Computed values

DFT (LDA) predicts that TaW$_3$Se$_8$ (P-6m2) (+1% uniaxial deformation along [11-20]) has a density of states within about 0.4 eV of the Fermi level of 0.202 states/eV per atom.